Calculated properties

gaseous PCl2(SH), name: dichloro(sulfanyl)phosphine / ωB97M-V//ωB97X-D3(BJ) / energy of the relaxed cation relative to the cation at the neutral geometry: -0.58 eV
gaseous BMe2(OEt), name: ethoxydimethylborane / ωB97M-V//ωB97X-D3(BJ) / energy of the relaxed cation relative to the cation at the neutral geometry: -0.74 eV
gaseous InMe(CF3), name: methyl(trifluoromethyl)indium / ωB97M-V//ωB97X-D3(BJ) / energy of the relaxed cation relative to the cation at the neutral geometry: -1.14 eV / energy change of the anion on relaxation from the neutral geometry: -0.48 eV
gaseous Ir(N2), name: (dinitrogen)iridium / ωB97M-V//ωB97X-D3(BJ) / energy of the relaxed cation relative to the cation at the neutral geometry: -0.11 eV
gaseous SiH, name: silylidyne radical / ωB97M-V//ωB97X-D3(BJ) / energy of the relaxed cation relative to the cation at the neutral geometry: 0.00 eV / energy change of the anion on relaxation from the neutral geometry: 0.00 eV
gaseous Ru(N2), name: (dinitrogen)ruthenium / ωB97M-V//ωB97X-D3(BJ) / energy of the relaxed cation relative to the cation at the neutral geometry: -0.32 eV
gaseous RhCp(NCMe), name: (acetonitrile)(cyclopentadienyl)rhodium / ωB97M-V//ωB97X-D3(BJ) / energy of the relaxed cation relative to the cation at the neutral geometry: -0.30 eV
gaseous BMe2(OAc), name: (acetato)dimethylborane / ωB97M-V//ωB97X-D3(BJ) / energy of the relaxed cation relative to the cation at the neutral geometry: -1.13 eV
gaseous BMe2Et, name: ethyldimethylborane / ωB97M-V//ωB97X-D3(BJ) / energy of the relaxed cation relative to the cation at the neutral geometry: -0.96 eV
gaseous SnMe2I, name: iododimethyltin / ωB97M-V//ωB97X-D3(BJ) / energy of the relaxed cation relative to the cation at the neutral geometry: -0.89 eV / energy change of the anion on relaxation from the neutral geometry: -0.73 eV
gaseous SiH3, name: silyl radical / ωB97M-V//ωB97X-D3(BJ) / energy of the relaxed cation relative to the cation at the neutral geometry: -0.77 eV / energy change of the anion on relaxation from the neutral geometry: -0.45 eV
gaseous Co(O2CH), name: (formato)cobalt / ωB97M-V//ωB97X-D3(BJ) / energy of the relaxed cation relative to the cation at the neutral geometry: -0.24 eV / change in anion energy upon optimization from the neutral structure (anion rearranges): -0.26 eV